Computed values

trigonal intermetallic ZrSc₂Al₉ (P3̄m1)
functional: HSEsol
remark: doubtful: it includes the strain energy of another functional's geometry
formation energy referenced to the Pm3̄m phases of ScAl₃ and ZrAl₃: -1.95 meV/atom

trigonal intermetallic Zr₂ScAl₉ (P3̄m1)
functional: HSEsol
remark: doubtful: it includes the strain energy of another functional's geometry
formation energy referenced to the Pm3̄m phases of ScAl₃ and ZrAl₃: -1.324 meV/atom